Computed values

According to PBEsol at r2SCAN's lattice, a C_O center in corundum (alumina) (charge 0, C2 symmetry) has an average distance between the defect C atom and 2 neighboring Al atoms of 1.928 Å.